Simulation summary

Te4Bi3AsSe2 (Cm) by r2SCAN+D3(BJ) → average Bi-site bond length (first coordination sphere) 3.044 Å